With DFT (LDA), we obtain for cubic perovskite TaKO3 a shear modulus of 135 GPa and a Young's modulus of 335 GPa. Measurements on it find a shear modulus of 124 GPa and a Young's modulus of 316 GPa.

Calculations on Th6Mn23-type Co23Hf6 with r²SCAN+rVV10 yield a shear modulus of 96 GPa and a Young's modulus of 247 GPa.